Calculated properties

We ran r2SCAN meta-GGA on an interstitial Al atom (Alᵢ) in wadsleyite (magnesium orthosilicate) (remark: with one Si atom pushed out of its site, may include the filling of a band, with the framework broken) and found that its Al–host binding energy for a single guest atom is -6.19 eV. We ran r2SCAN meta-GGA on interstitial Al in Ni7Pt3 (Pmm2) (remark: with one Pt atom pushed out of its site, with the framework broken) and found that its Al–host binding energy for a single guest atom is -0.96 eV. When an interstitial Al atom (Alᵢ) in Pd₅B (P2₁/c) is calculated with r2SCAN meta-GGA, the Al–host binding energy for a single guest atom is 0.17 eV, the intercalation voltage for one added Al atom is 0.06 V, the volume change on inserting one Al atom is 19.2 Å³ and the difference in total cell magnetic moment (with minus without one interstitial Al atom) is 0.00 μB. We ran r2SCAN meta-GGA on an interstitial Al atom (Alᵢ) in WRh₂O₆ (P4₂/mnm) and found that its Al–host binding energy for a single guest atom is 2.08 eV, its intercalation voltage for one added Al atom is 0.69 V, its volume change on inserting one Al atom is 14.8 Å³ and its difference in total cell magnetic moment (with minus without one interstitial Al atom) is 2.64 μB. When an interstitial Al atom (Alᵢ) in GaFe₅ (Cmmm) is calculated with r2SCAN meta-GGA (remark: with one Fe atom pushed out of its site, with the framework broken), the Al–host binding energy for a single guest atom is -3.38 eV. We ran r2SCAN meta-GGA on an interstitial Al atom (Alᵢ) in Nb₅HfC₆ (C2/m) and found that its Al–host binding energy for a single guest atom is -6.00 eV, its intercalation voltage for one added Al atom is -2.00 V, its volume change on inserting one Al atom is 19.9 Å³ and its difference in total cell magnetic moment (with minus without one interstitial Al atom) is 0.00 μB. We ran r2SCAN meta-GGA on an interstitial Al atom (Alᵢ) in m-Ni₄B₃ (remark: with the framework broken) and found that its Al–host binding energy for a single guest atom is -1.78 eV. We ran r2SCAN meta-GGA on an interstitial Al atom (Alᵢ) in calcium fluorosilicate (Fm3̄m) (remark: with the framework broken) and found that its Al–host binding energy for a single guest atom is -2.00 eV. When an interstitial Al atom (Alᵢ) in Ti₄GeN₂ (Cmcm) is calculated with r2SCAN meta-GGA (remark: with one N atom pushed out of its site, with the framework broken), the Al–host binding energy for a single guest atom is -5.24 eV. When an interstitial Al atom (Alᵢ) in zinc silicate (Pbca) is calculated with r2SCAN meta-GGA (remark: with one Zn atom pushed out of its site, may include the filling of a band, with the framework broken), the Al–host binding energy for a single guest atom is -1.24 eV. When an interstitial Al atom (Alᵢ) in ordered Hg₀.₅Cd₀.₅Te (P4̄m2) is calculated with r2SCAN+rVV10 (remark: may include the filling of a band), the Al–host binding energy for a single guest atom is -2.10 eV and the intercalation voltage for one added Al atom is -0.70 V. We ran r2SCAN meta-GGA on an interstitial Al atom (Alᵢ) in Ni₇CoSi₈ (P1̄) (remark: with one Ni atom pushed out of its site, sensitive to the k-mesh, with the framework broken) and found that its Al–host binding energy for a single guest atom is -2.02 eV.